| formula | space group | system | method | remark | formation enthalpy [eV] |
|---|---|---|---|---|---|
| HfZrNb2O8 | Pmm2, no. 25 | neutral niobium vacancy, vs. pure elements, 24 atoms/cell | PBE | doubtful: it includes the strain energy of another functional's geometry | 2.9 |
| ZrO2 | P42/nmc, no. 137 | neutral zirconium vacancy, Zr-rich environment, 24 atoms per supercell | r²SCAN | - | 16.8 |
| willemite-II Si3N4 | - | neutral nitrogen vacancy, Si-rich environment, 28 atoms per supercell | PBEsol | - | 3.4 |
| ordered Sn0.25Ge0.75 | P63mc, no. 186 | neutral germanium vacancy (next to 1 Ge and 3 Sn), Sn-rich environment, 32 atoms per supercell | r²SCAN | doubtful: it includes the strain energy of another functional's geometry | 1.7 |
| TiO2-II | Pbcn, no. 60 | neutral titanium vacancy, O-rich environment, 24 atoms per supercell | MACE-MPA-0 (machine-learned potential) | - | 4.8 |
| YSc2InN4 | P2/m | neutral Y-on-In antisite, 32-atom cell, from the pure elements | PET-OMAD-S (machine-learned potential) | - | -4.0 |
| RuCu2Al6 | P-3m1, no. 164 | neutral antisite aluminum on the ruthenium sublattice, vs. pure elements, 36 atoms/cell | PW91 | doubtful: it includes the strain energy of another functional's geometry | 1.3 |
| ordered Si0.5Ge2.5N4 | Pm, no. 6 | neutral antisite silicon on the germanium sublattice (site 5 of 5), vs. pure elements, 28 atoms/cell | r²SCAN | - | -2.5 |
| K2PtH6 | Fm-3m, no. 225 | neutral potassium vacancy, vs. pure elements, 36 atoms/cell | SevenNet-0 (machine-learned potential) | - | 2.0 |
| IrPd2NiGe2 | P21/m, no. 11 | neutral antisite palladium on the germanium sublattice (next to 3 Ir, 1 Ni and 5 Pd), vs. pure elements, 24 atoms/cell | MACE-MPA-0 (machine-learned potential) | - | 1.8 |
| Cu3Au-type Ag3Au | - | neutral interstitial boron, Au-rich environment, 32 atoms per supercell | PET-OMAD-S (machine-learned potential) | - | 1.9 |
| WN | P63/mmc, no. 194 | neutral nitrogen self-interstitial, N-rich environment, 32 atoms per supercell | PET-OMAD-S (machine-learned potential) | - | 4.6 |
| ordered Hf0.75Ti0.25C | Cmmm, no. 65 | neutral antisite hafnium on the titanium sublattice, vs. pure elements, 32 atoms/cell | BLYP | doubtful: it includes the strain energy of another functional's geometry | -0.1 |
| IrO2 | P42/mnm | neutral O interstitial, 24-atom cell, O-rich | LDA | doubtful: it includes the strain energy of another functional's geometry | 2.3 |
| ordered inverse spinel Zn2TiO4 | - | neutral antisite zinc on the titanium sublattice, vs. pure elements, 28 atoms/cell | PBE | - | 8.0 |
| Li2IrReO6 | R-3, no. 148 | neutral lithium vacancy, vs. pure elements, 40 atoms/cell | revPBE | doubtful: it includes the strain energy of another functional's geometry | 3.1 |
| ordered Mo3Ga0.5Al0.5 | Pm-3, no. 200 | neutral antisite aluminum on the gallium sublattice, vs. pure elements, 32 atoms/cell | SevenNet-l3i5 (machine-learned potential) | - | -0.3 |
| In4Sb2AsP | P-42m | neutral In-on-As antisite, 32-atom cell, from the pure elements | LDA | doubtful: it includes the strain energy of another functional's geometry | 1.1 |
| GaAl2Sb3 | P3m1, no. 156 | neutral antisite gallium on the aluminum sublattice (site 2 of 2), vs. pure elements, 24 atoms/cell | PBEsol | - | 0.0 |
| Zr3N4 | I41/amd, no. 141 | neutral interstitial copper, N-rich environment, 28 atoms per supercell | PBE | - | 2.4 |
| cubic perovskite SrTaO3 | - | neutral antisite strontium on the tantalum sublattice, vs. pure elements, 40 atoms/cell | PET-OMat-S (machine-learned potential) | - | 1.1 |
| TaNbCN | P3m1, no. 156 | neutral tantalum vacancy, vs. pure elements, 36 atoms/cell | PBEsol | - | 2.6 |
| ScInGa2O6 | R3 | neutral Ga-on-Sc antisite, 40-atom cell, from the pure elements | SevenNet-l3i5 (machine-learned potential) | - | 4.2 |
| WMoB4 | P-3m1 | neutral B vacancy (site 4 of 4), 48-atom cell, from the pure elements | PET-OMAD-S (machine-learned potential) | - | 0.5 |